Calculated properties

Compound	Space group	Functional	Remark	Highest Γ-point phonon frequency [cm⁻¹]
Al4N2PAs	R3m	MACE-MPA-0 (machine-learned potential)	without LO-TO splitting	651